DFT results

MoWTe4 (space group P-6m2, #187) was studied in rev-vdW-DF2, where its lattice constant a equals 3.535 Å and its lattice constant c equals 14.07 Å.
Within DFT-PBEsol, MnAsO3(11-20) (space group R3m, #160) (film thickness 8.2 Å) is found to have a surface energy of 0.6 J/m².
Within DFT-PBEsol, tetragonal scheelite VBiO4(001) (space group I4_1/a, #88) (film thickness 5.8 Å) is found to have a surface energy of 0.4 J/m².
Within DFT-PBE, Al2Ti4CN(10-10) (space group P-3m1, #164) (film thickness 10.5 Å) is found to have a surface energy of 2.5 J/m².
Within PBE+D3(BJ), substitutional Bi on the Te site (BiTe) in In4TeSeS2 (space group P3m1, #156) (1 out of 4) is found to have a lattice constant a of 4.000 Å, a lattice constant c of 16.77 Å, a mean distance from the doped site to its 3 nearest neighbours of 2.924 Å and a change in volume per atom of -0.341 %.
Within DFT-PBEsol, In2GaP2As (space group Cm, #8) is found to have a bulk modulus of 67 GPa.
Within DFT (LDA), InAlB2N4 (space group Cm, #8) is found to have a hole mass (harmonic mean over directions) of 0.964 m_e.
Within DFT-PBE, Li4I3Cl (space group Pm-3m, #221) is found to have a shear modulus (Hill average) of 13.20 GPa, a Young's modulus (Hill average) of 32.84 GPa, a highest zone-centre vibration of the computed cell of 198.3 cm⁻¹, a Poisson's ratio (Hill average) of 0.244, a longitudinal speed of sound in a polycrystal of 3.257 km/s and a transverse speed of sound in a polycrystal of 1.896 km/s.
Within DFT-PBE, PdCu3Ni2Co2 (space group Pmm2, #25) is found to have a density of states within about 0.4 eV of the Fermi level of 1.031 states/eV per atom, a spin polarisation near the Fermi level of -54.50 %, a largest spin moment on one atom of 1.752 μB and an energy of mixing from CoNiCu2 and CoNiPd2 in the Pmm2 structure of -0.256 meV/atom.
Within DFT-r2SCAN, Hf2CSi (space group Imm2, #44) is found to have a lattice constant a of 3.106 Å, a lattice constant b of 7.550 Å and a lattice constant c of 4.954 Å.
Ir2CdMgSr6O12 (space group R32, #155) was studied in DFT-PBEsol, where its magnetic moment equals 0.1 μB per atom.
AlGaInSb3(010) (space group Imm2, #44) (film thickness 8.9 Å) was studied in HSE06@PBE, where its electron affinity equals 3.7 eV.
Within DFT-PBE, substitutional N on the O site (NO) (site 3 of 4) in ScLaSi2O7 (space group C2, #5) (7.14% N-doped) is found to have a net spin moment of the cell of 1 μB and a largest spin moment on one atom of 0.531 μB.
Zn3Cd2S5(11-20) (space group R3m, #160) (film thickness 5.9 Å) was studied in DFT-PBEsol, where its electron affinity equals 3.8 eV.
Bi2Sb2S3Se3 (space group Cm) was studied in r²SCAN+rVV10, where its calculated widest gap near the Fermi level equals 0.488 eV and its calculated gap between filled and empty levels equals 0.488 eV.
Within DFT-PBE, substitutional Cl on the Te site (ClTe) in zincblende CdTe (1 out of 16) is found to have a substitution energy of 0.2 eV.
Within LAK, the (010) surface of HfZrO4 (space group P21/m) (3.6 Å film) is found to have a calculated smallest direct gap of 4.307 eV.
Ti2N2O (space group Cmc2_1, #36) was studied in DFT-PBE, where its shear modulus (Hill average) equals 29.42 GPa, its Young's modulus (Hill average) equals 80.46 GPa, its Poisson's ratio (Hill average) equals 0.368, its longitudinal speed of sound in a polycrystal equals 7.109 km/s and its transverse speed of sound in a polycrystal equals 3.253 km/s.
Within RPBE, wurtzite GaAs(11-20) (space group P6_3mc, #186) (film thickness 8.1 Å) (remark: doubtful: it includes the strain energy of another functional's geometry) is found to have a surface energy of 0.4 J/m². Experimentally, GaAs (zinc-blende, F-43m) has a surface energy of 0.86 J/m² ((110) face).
Within DFT-PBEsol, ZrHf3C4 (space group Pm-3m, #221) is found to have a density of states within about 0.4 eV of the Fermi level of 0.152 states/eV per atom and an energy of mixing from ZrC and HfC in the Fm-3m structure of 3.345 meV/atom.
The (11-20) surface of CdHgSeTe (space group P3m1) (4.5 Å film) was studied in HSEsol, where its electron affinity equals 3.5 eV.
Substitutional N on the C site (NC) (next to 3 Hf and 3 Nb) in NbHfTiC3 (space group P3m1, #156) (16.7% N-doped) was studied in PBE+SOC, where its density of states within about 0.4 eV of the Fermi level equals 0.273 states/eV per atom.
GaAl5N6 (space group Cm) was studied in HSE06@PBE, where its calculated widest gap near the Fermi level equals 4.902 eV and its calculated gap between filled and empty levels equals 4.902 eV.
A neutral interstitial Li atom (Li_i) in Se (space group P3_121, #152) (pure-element reservoirs, 27-atom supercell) was studied in PBE+D3(BJ), where its formation energy equals -0.6 eV.